amorphous HfO2 surface with an OH density of 6.7 nm⁻², reaction O-H* + ZrCl4 → O-ZrCl3* + HCl at a full inhibitor layer of aniline (bound by aniline + OH* → C6H6N* + H2O; 4.2 per nm²), less one molecule per cell,, 1.19 nm² supercell, gas pressure 10 Pa by transition-state theory on r²SCAN+rVV10 (remark: not checked against measurements; one patch of a glass that a learned potential made; with estimated vibrations) => lg(r_net / s⁻¹) per site, competing pathways excluded, T = 150 °C -1.6, lg(r_net / s⁻¹) per site, competing pathways excluded, T = 250 °C 1.2, lg(r_net / s⁻¹) per site, competing pathways excluded, T = 350 °C 2.5
amorphous SiO2 surface with an OH density of 4.1 nm⁻², reaction O-H* + CoCp(CO)2 → O-Co(CO)2* + CpH (CoCp(CO)2 = dicarbonyl(cyclopentadienyl)cobalt) at a full inhibitor layer of bis(dimethylamino)dimethylsilane (bound by SiMe2(NMe2)2 + H* → SiC4H12N* + C2H7N; 2.1 per nm²), less one molecule per cell,, 1.45 nm² supercell, gas pressure 10 Pa by transition-state theory on HSE06-D3(BJ)//r²SCAN+rVV10 (remark: not checked against measurements; one patch of a glass that a learned potential made; the reference layer relaxed to a lower form; the slab has a lower form; with estimated vibrations) => lg(r_net / s⁻¹) per site, competing pathways excluded, T = 150 °C -19.0, lg(r_net / s⁻¹) per site, competing pathways excluded, T = 250 °C -15.5, lg(r_net / s⁻¹) per site, competing pathways excluded, T = 350 °C -13.0